CdGa2SiAs4 [I-42m] | MACE-MPA-0 (machine-learned potential) | volume: 24.3 Å³/atom